Simulation summary

α-cristobalite SiO$_{2}$(101) surface with 2.4 OSi(CH3)3 and 2.4 OH groups per nm², O atom (in a molecule with no bond to the surface; bonded to C; accepting an H bond from O) of intact adsorbed butanal, adsorbate coverage of 0.61 per nm² by r²SCAN ΔSCF on r²SCAN+rVV10 geometries (remark: not checked against measurements; one of several forms of this termination; at best metastable, as a reacted form is lower) -> initial-state part of the O 1s shift (relative to O bonded to C in gaseous butanal) 0.51 eV
Si(001) with an overlayer of SiO$_{2}$ (model 3), O atom (bonded to 2 Si at 1.62 to 1.64 Å with an angle of 144°; 4.1 Å from the defect's centre; 0.6 Å into the amorphous SiO2 from the interface) at a Si vacancy with added H (charge 0; spin moment 1 μB; 3.0 Å into the Si from the interface) in a stack by PBEsol ΔSCF on HSE06 geometries (remark: atoms' shifts narrowly missed their lab check; one small model of the interface; atoms move off their sites) -> ΔE$_{B}$^initial(O 1s) vs. the same atom without the defect 0.07 eV, screening part of the defect-induced O 1s core-level shift (same atom, with vs. without the defect) -0.05 eV
hydroxylated (0001) surface of hexagonal La$_{2}$O$_{3}$ with 10.0 OH groups per nm², surface O atom (bonded to 3 La, and to Ti of the adsorbate; 1.0 Å below the adsorbate-free surface's top heavy atom) beside the adsorbed product of the step O-H* + TiCl4 → O-TiCl3* + HCl, adsorbate coverage of 0.83 per nm² by r²SCAN ΔSCF on r²SCAN+rVV10 geometries (remark: its lab check passed, but had no case like this; one of several forms of this termination; the surface is metastable, as it has a lower form; the substrate's O line converged slowly; the product may have lower forms) -> initial-state component of the O 1s binding energy shift with respect to the substrate line 1.32 eV
Al$_{2}$O$_{3}$ film on (0001)-oriented 4H-SiC, O atom (bonded to 1 C at 1.44 Å and 1 Al at 1.75 Å with an angle of 138°; 2.4 Å from the defect's centre; 0.5 Å into the amorphous Al2O3 from the interface at the C face (000-1) of 4H-SiC) at an O vacancy (charge -1; spin moment 1 μB; 1.8 Å into the amorphous Al2O3 from the interface at the C face (000-1) of 4H-SiC) in a stack by PBEsol ΔSCF on HSE06 geometries (remark: atoms' shifts narrowly missed their lab check; one small model of the interface) -> initial-state (IS) core-level shift ΔE$_{IS}$ of O 1s, with the mean binding energy inside the defect-free amorphous Al$_{2}$O$_{3}$ taken as zero 0.24 eV, O 1s binding energy shift arising from final-state effects, relative to the average line inside the amorphous Al$_{2}$O$_{3}$ in the absence of the defect -0.93 eV
α-Al$_{2}$O$_{3}$ (0001) (hydroxylated, bridging OH: 15.3 nm⁻²), O atom (in C4H10AlO3; bonded to O and C; accepting an H bond from O) of the adsorbed product of the step O-AlEt2* + O3 → O-AlEt(CH2CH2-OOOH)* (earlier: AlEt3 monomer binds at O-H and loses Et as C2H6), adsorbate coverage of 0.73 per nm² by r²SCAN ΔSCF on r²SCAN+rVV10 geometries (remark: its lab check passed, but had no case like this; the product may have lower forms) -> initial-state component of the O 1s binding energy shift with respect to the substrate line 3.67 eV